First-principles data

We ran DFT-r2SCAN on an O atom (bonded to 2 Ga and 1 Zn; 2.70 Å from the defect) at an O vacancy holding one H (charge -1; as H on metal; the missing O was bonded to 2 Ga and 1 Zn; nearest metals Ga at 1.3 Å, Ga at 1.7 Å, Zn at 2.1 Å, Ga at 3.0 Å and Ga at 3.5 Å) in amorphous In-Ga-Zn oxide (In:Ga:Zn = 1:4:1) (remark: not checked against measurements; a learned potential made the glass; metals trap two of the electrons, and in HSE06 such forms are almost never as stable as charge +1; without the cell's charged background, about 0.2 eV higher per unit of positive charge; with the core hole its sign may differ) and found that its initial-state O 1s binding energy relative to the average for oxygen in the defect-free film is 0.35 eV and its O 1s binding energy shift without final-state effects, relative to the same atom in the absence of the defect is 0.05 eV.
When an O atom (bonded to 1 In and 3 Zn; to 4 Zn without the defect; 1.91 Å from the defect) at interstitial H (charge -1; as a hydroxyl; nearest metals Zn at 2.3 Å, Zn at 2.3 Å, Zn at 2.6 Å, In at 2.6 Å and In at 2.6 Å) in amorphous InZnO_x (In/Zn = 1/5) is calculated with DFT-r2SCAN (remark: not checked against measurements; a learned potential made the glass; metals trap two of the electrons, and in HSE06 such forms are almost never as stable as charge +1; without the cell's charged background, about 0.2 eV higher per unit of positive charge; with the core hole its sign may differ), the initial-state O 1s binding energy relative to the average for oxygen in the defect-free film is 0.42 eV and the O 1s binding energy shift without final-state effects, relative to the same atom in the absence of the defect is 0.34 eV.
When an O vacancy holding one H (charge -1; with two electrons trapped on metals) in amorphous In-Ga-Zn oxide (In:Ga:Zn = 5:1:6) is calculated with DFT-r2SCAN (remark: not checked against measurements; a learned potential made the glass; without the cell's charged background, about 0.2 eV higher per unit of positive charge; with the core hole its sign may differ; most sites may ionize in a larger cell; some sites aren't minima in HSE06; some sites include a lasting rearrangement of the glass; most sites are probably less stable than at charge +1), the defect-induced change in the average initial-state 1s binding energy of the same oxygen atoms within 4 Å of the defect (mean across 28 sites) is -0.05 eV, the initial-state ΔEB(O 1s) (mean for the defect's O neighbors within 4 Å, referenced to the same atoms in the defect-free cell, lowest of 28 sites) is -0.18 eV and the O 1s core-level shift ΔEB in the initial-state approximation, averaged over all O within 4 Å of the defect and referenced to those atoms without the defect (highest value among 28 sites) is 0.09 eV.
We ran DFT-r2SCAN on an O atom (bonded to 3 In; to 4 In without the defect; 2.72 Å from the defect) at interstitial H (charge -1; as a hydroxyl; nearest metals Ga at 2.4 Å, In at 2.4 Å, In at 2.5 Å, In at 2.7 Å and In at 3.5 Å) in amorphous InGaO_x (In/Ga = 3/1) (remark: not checked against measurements; a learned potential made the glass; metals trap two of the electrons, and in HSE06 such forms are almost never as stable as charge +1; includes a lasting rearrangement of the glass; without the cell's charged background, about 0.2 eV higher per unit of positive charge; with the core hole its sign may differ) and found that its initial-state O 1s binding energy relative to the average for oxygen in the defect-free film is -0.54 eV and its O 1s binding energy shift without final-state effects, relative to the same atom in the absence of the defect is -1.20 eV.
We ran DFT-r2SCAN on an O atom (bonded to 3 Ga; 3.73 Å from the defect) at an O vacancy (charge +2; the missing O was bonded to 3 Ga; nearest metals Ga at 2.1 Å, Ga at 2.4 Å, Ga at 3.0 Å, Ga at 3.1 Å and Ga at 3.6 Å) in amorphous InGaO_x (In/Ga = 1/5) (remark: not checked against measurements; a learned potential made the glass; includes a lasting rearrangement of the glass; without the cell's charged background, about 0.2 eV higher per unit of positive charge; with the core hole its sign may differ) and found that its initial-state O 1s binding energy relative to the average for oxygen in the defect-free film is 0.30 eV and its O 1s binding energy shift without final-state effects, relative to the same atom in the absence of the defect is 0.20 eV.
We ran DFT-r2SCAN on an O atom (neighbours Ga at 1.86 Å (which has 4 O), Ga at 1.88 Å (4 O), Zn at 2.02 Å (4 O), Zn at 2.18 Å (4 O); H at 2.25 Å; 2.25 Å from the defect) at interstitial H (charge -1; as H on metal; nearest metals Zn at 1.7 Å, Ga at 1.9 Å, Zn at 2.1 Å, Ga at 2.4 Å and Zn at 2.9 Å) in a-InGaZnO (In:Ga:Zn = 1:3:6) (remark: not checked against measurements; a learned potential made the glass; usually not the lowest form at this charge; without the cell's charged background, about 0.2 eV higher per unit of positive charge; with the core hole its sign may differ) and found that its initial-state O 1s binding energy relative to the average for oxygen in the defect-free film is 0.63 eV and its O 1s binding energy shift without final-state effects, relative to the same atom in the absence of the defect is -0.52 eV.
When an O atom (bonded to 3 In and 1 Ga; 3.73 Å from the defect) at interstitial H (charge -1; as a hydroxyl; nearest metals Ga at 2.4 Å, Zn at 2.4 Å, In at 2.5 Å, In at 2.8 Å and Ga at 3.3 Å) in amorphous InGaZnO4 quenched at 3 K/ps is calculated with DFT-r2SCAN (remark: not checked against measurements; a learned potential made the glass; it may ionize in a larger cell; metals trap two of the electrons, and in HSE06 such forms are almost never as stable as charge +1; includes a lasting rearrangement of the glass; without the cell's charged background, about 0.2 eV higher per unit of positive charge; with the core hole its sign may differ), the initial-state O 1s binding energy relative to the average for oxygen in the defect-free film is -0.23 eV and the O 1s binding energy shift without final-state effects, relative to the same atom in the absence of the defect is -0.27 eV.
We ran DFT-r2SCAN on an O atom (neighbours Zn at 1.90 Å (which has 4 O), Zn at 1.98 Å (4 O), Zn at 2.22 Å (4 O), In at 2.32 Å (6 O)) in amorphous In-Zn oxide (In:Zn = 1:2) (defect-free, quenched sample 7) (remark: not checked against measurements; a learned potential made the glass) and found that its initial-state O 1s binding energy relative to the average for oxygen in the defect-free film is 0.42 eV.
We ran DFT-r2SCAN on an O atom (bonded to 2 Ga and 1 Zn; 3.72 Å from the defect) at interstitial H (charge +1; as a hydroxyl; nearest metals Ga at 2.4 Å, Zn at 2.6 Å, In at 3.0 Å, Ga at 3.1 Å and Zn at 3.3 Å) in amorphous In-Ga-Zn oxide (In:Ga:Zn = 1:3:2) (remark: not checked against measurements; a learned potential made the glass; without the cell's charged background, about 0.2 eV higher per unit of positive charge; with the core hole its sign may differ) and found that its initial-state O 1s binding energy relative to the average for oxygen in the defect-free film is 0.32 eV and its O 1s binding energy shift without final-state effects, relative to the same atom in the absence of the defect is 0.10 eV.
We ran DFT-r2SCAN on an O atom (bonded to 2 Ga and 1 Zn; 2.81 Å from the defect) at interstitial H (charge -1; as a hydroxyl; nearest metals Zn at 2.3 Å, Zn at 2.4 Å, In at 2.6 Å, Ga at 2.6 Å and Ga at 2.7 Å) in a-InGaZnO (In:Ga:Zn = 2:3:1) (remark: not checked against measurements; a learned potential made the glass; metals trap two of the electrons, and in HSE06 such forms are almost never as stable as charge +1; includes a lasting rearrangement of the glass; without the cell's charged background, about 0.2 eV higher per unit of positive charge; with the core hole its sign may differ) and found that its initial-state O 1s binding energy relative to the average for oxygen in the defect-free film is -0.06 eV and its O 1s binding energy shift without final-state effects, relative to the same atom in the absence of the defect is 0.50 eV.
We ran DFT-r2SCAN on an O atom (bonded to 3 In and 1 Zn; 2.39 Å from the defect) at two interstitial H from a split H2 (charge 0; as one H on metal and a hydroxyl; the metals nearest to either H are In at 1.8 Å, In at 2.6 Å, In at 2.6 Å, In at 2.6 Å and In at 2.7 Å) in amorphous In-Ga-Zn oxide (In:Ga:Zn = 4:1:1) (remark: not checked against measurements; a learned potential made the glass; with the core hole its sign may differ) and found that its initial-state O 1s binding energy relative to the average for oxygen in the defect-free film is -0.12 eV and its O 1s binding energy shift without final-state effects, relative to the same atom in the absence of the defect is 0.04 eV.
We ran DFT-r2SCAN on an O atom (bonded to 3 In and 1 Zn; to 2 In and 1 Zn without the defect; 3.45 Å from the defect) at an O vacancy (charge +2; the missing O was bonded to 4 In; nearest metals In at 2.4 Å, In at 2.4 Å, In at 2.6 Å, In at 2.7 Å and In at 3.6 Å) in amorphous InZnO_x (In/Zn = 5/1) (remark: not checked against measurements; a learned potential made the glass; without the cell's charged background, about 0.2 eV higher per unit of positive charge; with the core hole its sign may differ) and found that its initial-state O 1s binding energy relative to the average for oxygen in the defect-free film is 0.07 eV and its O 1s binding energy shift without final-state effects, relative to the same atom in the absence of the defect is -0.19 eV.
We ran DFT-r2SCAN on an O atom (bonded to 3 Ga; 3.61 Å from the defect) at interstitial H (charge -1; as a hydroxyl; nearest metals Ga at 2.4 Å, Ga at 2.4 Å, Ga at 2.5 Å, Ga at 3.0 Å and Ga at 3.2 Å) in amorphous Ga2O3 (remark: not checked against measurements; a learned potential made the glass; metals trap two of the electrons; without the cell's charged background, about 0.2 eV higher per unit of positive charge; with the core hole its sign may differ) and found that its initial-state O 1s binding energy relative to the average for oxygen in the defect-free film is 0.30 eV and its O 1s binding energy shift without final-state effects, relative to the same atom in the absence of the defect is -0.20 eV.
We ran DFT-r2SCAN on an O atom (bonded to 3 In and 1 Ga; 3.98 Å from the defect) at interstitial H (charge +1; as a hydroxyl; nearest metals In at 2.7 Å, In at 2.7 Å, In at 2.8 Å, Ga at 3.0 Å and Ga at 3.4 Å) in amorphous InGaO_x (In/Ga = 1/1) (remark: not checked against measurements; a learned potential made the glass; without the cell's charged background, about 0.2 eV higher per unit of positive charge; with the core hole its sign may differ) and found that its initial-state O 1s binding energy relative to the average for oxygen in the defect-free film is 0.44 eV and its O 1s binding energy shift without final-state effects, relative to the same atom in the absence of the defect is 0.07 eV.
We ran DFT-r2SCAN on an O atom (bonded to 2 In and 1 Ga; 3.20 Å from the defect) at interstitial H (charge +1; as a hydroxyl; nearest metals In at 2.5 Å, In at 2.7 Å, In at 2.7 Å, In at 2.8 Å and In at 2.9 Å) in amorphous InGaO_x (In/Ga = 2/1) (remark: not checked against measurements; a learned potential made the glass; without the cell's charged background, about 0.2 eV higher per unit of positive charge; with the core hole its sign may differ) and found that its initial-state O 1s binding energy relative to the average for oxygen in the defect-free film is 0.06 eV and its O 1s binding energy shift without final-state effects, relative to the same atom in the absence of the defect is 0.06 eV.
We ran DFT-r2SCAN on an O atom (neighbours Ga at 1.76 Å (which has 3 O), Zn at 1.97 Å (4 O), Zn at 2.02 Å (5 O); 2.72 Å from the defect) at an O vacancy holding one H (charge +1; as H on metal; the missing O was bonded to 2 Ga and 1 Zn; nearest metals Ga at 1.7 Å, Zn at 2.1 Å, Ga at 2.4 Å, Zn at 3.5 Å and Zn at 3.6 Å) in amorphous In-Ga-Zn oxide (In:Ga:Zn = 1:1:2) (remark: not checked against measurements; a learned potential made the glass; without the cell's charged background, about 0.2 eV higher per unit of positive charge; with the core hole its sign may differ) and found that its initial-state O 1s binding energy relative to the average for oxygen in the defect-free film is 0.10 eV and its O 1s binding energy shift without final-state effects, relative to the same atom in the absence of the defect is 0.83 eV.